{"compound": "PtPdNi2Ge4", "space_group": "Pm", "system": "-0.75% uniaxial strain along [010]", "method": "DFT (PBEsol)", "atomic volume [Å³/atom]": 15}
{"compound": "Al3 O6 Sc1", "space_group": "#164", "method": "HSEsol", "theoretical smallest direct gap [eV]": 5.759}
{"compound": "Bi1 Li2 Nb1 O6", "space_group": "#146", "system": "-1% biaxial strain in the (0001) plane", "method": "DFT (PBEsol)", "atomic volume [Å³/atom]": 11}
{"compound": "AlVAs2Br2", "space_group": "I-4m2", "system": "+3% biaxial strain in the (001) plane", "method": "MACE-MPA-0 (machine-learned potential)", "E_strained − E_unstrained [meV/atom]": 14.51, "average in-plane stress (tensile positive) [GPa]": 3.111}
{"compound": "Ba1 Mg1 O7 Te2", "space_group": "#40", "system": "-1.5% uniaxial strain along [100]", "method": "DFT (PBE)", "electron band mass [m_e]": 1.13}
{"compound": "As1 In2 P1", "space_group": "#156", "method": "GFN1-xTB (tight binding)", "atomic volume [Å³/atom]": 27}
{"compound": "Sb2 Sn1 Te4", "system": "ultrathin sheet, +1.5% biaxial strain in its plane", "method": "DFT (PBE)", "EA [eV]": 4.5}
{"compound": "Mg3 O5 Zn2", "space_group": "#166", "method": "DFT-LDA", "directional harmonic mean hole mass ⟨1/mh*⟩⁻¹ [m_e]": 1.162}
{"compound": "In1 N2 Sc1", "space_group": "#166", "method": "vdW-DF-cx", "atomic volume [Å³/atom]": 12}
{"compound": "La2 S1 Se2", "space_group": "#187", "system": "+2.4% biaxial strain in the (10-10) plane, other dimensions held", "method": "PET-MAD-S 1.6+D3(BJ) (machine-learned potential)", "lowest zone-centre optic mode frequency (negative when imaginary) [cm-1]": -58.37}
{"compound": "Mn2RuPtAs2", "space_group": "Pmn21", "system": "on the lattice of Mn2RuPtP2", "method": "DFT (PBEsol)", "mean distance to the closest neighbouring atom [angstrom]": 2.336, "mean bond length between the As site and its 9 nearest neighbours [angstrom]": 2.483}
{"compound": "Cd1 Se1 Sn1 Te1", "space_group": "#160", "method": "rVV10", "lowest zone-centre optic mode frequency (negative when imaginary) [cm-1]": 46.07}
{"compound": "rutile GeO2", "space_group": "P42/mnm", "system": "at 4.5 GPa", "method": "DFT (PBE)", "remark": "doubtful; without LO-TO splitting", "maximum zone-center phonon frequency (no LO-TO splitting) [cm-1]": 830, "expt.": "GeO2 (rutile, P42/mnm) at ambient pressure: highest zone-centre phonon 870 cm⁻¹ (B2g Raman)"}
{"compound": "Al1 O4 Sc1 Zn1", "space_group": "#160", "method": "DFT (PBEsol)", "a [angstrom]": 3.214, "unit-cell parameter c [angstrom]": 25.23, "theoretical density [g/cm³]": 4.444, "mean distance to the closest neighbouring atom [angstrom]": 1.924, "shortest center-to-vertex distance in the Al coordination polyhedron [angstrom]": 1.856, "longest Al–neighbour distance in the first coordination sphere [angstrom]": 1.887}
{"compound": "O2 Sn1 Zn1", "space_group": "#99", "method": "PBE+D3(BJ)", "remark": "doubtful", "electron band mass [m_e]": 0.32}
{"compound": "Hf3 N2 Zr1", "space_group": "#38", "system": "+1.5% biaxial strain in the (100) plane", "method": "SCAN", "density of states within about 0.2 eV of the Fermi energy [states/eV per atom]": 0.421}